| formula | symmetry | system | functional | result |
|---|---|---|---|---|
| Mo2WSe4Te2 | #156 | [11-20] axis strained uniaxially by +2.4% | HSE06+D3 | mean lateral strain ε_lat -0.395 % |
| Al2Ga6Se5S3 | #156 | - | rMGGAC | calculated bandgap 1.74 eV |
| Ti2MoNbO8 | #21 | - | r2SCAN | net magnetization 0.25 Bohr magnetons per atom |
| In3Al2BP6 | P3m1 | at 1.5 GPa | PBEsol | V/N 21.0 Å³ per atom |